| crystal | space group | case | method | remark | result |
|---|---|---|---|---|---|
| orthorhombic CoNbTe2 | Cmce, orthorhombic | 2D sheet, 1L | r2SCAN+D3(BJ) | - | work function 4.53 eV |
| orthorhombic Al5Co6Ti | Cmmm, orthorhombic | neutral Co-site vacancy (next to 6 Al and 2 Ti), calculated in a cell of 36 atoms | GGA-PBEsol | - | density of states within about 0.4 eV of the Fermi level 0.530 states/eV per atom |
| Cr2Co5NiS8 | I-4m2 | - | OFR2 | doubtful: it includes the strain energy of another functional's geometry | energy of formation -0.53 eV per atom |
| monoclinic Co2Ti5 | C2/c, monoclinic | - | BEEF-vdW | doubtful: the average over energy may be far from the value at the Fermi level itself, and can even change the other way | density of states within about 0.4 eV of the Fermi level 1.114 states/eV per atom |
| Zr2Se | Cmcm | - | GGA-PBEsol | doubtful: the average over energy may be far from the value at the Fermi level itself, and can even change the other way | density of states within about 0.4 eV of the Fermi level 0.591 states/eV per atom |
| gallium(III) antimonide-I | - | W-on-Ga substitution, sublattice concentration 1/16 | r2SCAN+rVV10 | doubtful: a missing or small moment may come from starting with too little spin, or none | net spin moment of the cell 1 μB; largest spin moment on one atom 0.719 μB |
| InSiTe3 | - | 2D sheet | r²SCAN | - | ionization potential 5.51 eV |
| monoclinic Zn2Hg2MgTe5 | Cm, monoclinic | neutral Zn-site vacancy (site 2 of 2), relative to the pure elements, supercell of 30 atoms | GGA-PBEsol | - | defect formation energy 1.94 eV |
| monoclinic ZnHg2Cd2Se3S2 | Cm, monoclinic | - | HSE | - | density 6.221 g/cm³; mean distance to the nearest neighbour 2.524 Å; lattice constant a 14.02 Å; lattice constant b 4.196 Å; lattice constant c 10.36 Å; β of the conventional cell 119.5 ° |
| orthorhombic In2IrLa | Cmcm, orthorhombic | (010) slab, 5.1 Å thick film | HSE | - | density of states within about 0.2 eV of the Fermi level 0.751 states/eV per atom |
| RuSbAs | P21/c | (010) surface, 12.8 Å film | r²SCAN | - | mean distance to the nearest neighbour 2.494 Å; distance between the film's outermost nuclei 11.64 Å; shortest distance between two atoms 2.349 Å |
| cubic InAu4Sr | F-43m, cubic | - | r²SCAN | - | density of states within about 0.4 eV of the Fermi level 0.469 states/eV per atom |